According to DFT (PBE), ZnTa2O6 [P42/mnm] (-2.4% uniaxial strain along [110]) has a calculated band-gap energy of 2.7 eV. Measurements on unstrained ZnTa2O6 (Pbcn) find a band gap of 4.36 eV.
According to DFT-LDA, YPtZn [I4mm] (+1.5% shear, axes [001] and [100]) has a calculated band-gap energy of 0.0 eV.
According to DFT (PBE), CaMnBi2 [I-4m2] (+4.5% uniaxial strain along [100], other dimensions held) has a calculated band-gap energy of 0.0 eV. Experimentally, unstrained CaMnBi2 (P4/nmm) has a band gap of 0 eV (a metal, no gap).
According to DFT (PBE), ordered Hf0.75Ti0.25O2 [P4/mmm] has a calculated band-gap energy of 1.4 eV.
At the DFT-LDA level, Fe2PtNi [P2/m] (+3% axial strain in the [010] direction) shows a calculated band-gap energy of 0.0 eV.
At the r2SCAN meta-GGA level, MgW2 [Fd-3m] shows a calculated band-gap energy of 0.0 eV.
According to LAK, Y2GaIn2As [Amm2] (at 1.5 GPa) has a calculated band-gap energy of 0.0 eV.
At the WC level, ordered PbSe0.25S0.75 [Pm-3m] (remark: doubtful: the gap is so narrow that the bands may be crossed or inverted) shows a calculated band-gap energy of 0.1 eV.